substrate-free Hf$_{0.5}$Zr$_{0.5}$O$_{2}$ film with a thickness of 8 cation layers, cut parallel to the (011) plane of the polar Pca21 crystal, P along c, Hf and Zr ordered on alternate planes, F⁻ adsorption on the positive side and F-for-O substitution on the negative side, 2 of each per 37 Å²
functional: r²SCAN+rVV10
remark: not checked against measurements; it may have no barrier to the lower form; only metastable
effective coordination number in cation layer 7, counted from the positively polarized surface: 6.5
effective coordination number in cation layer 8, counted from the positively polarized surface: 4.8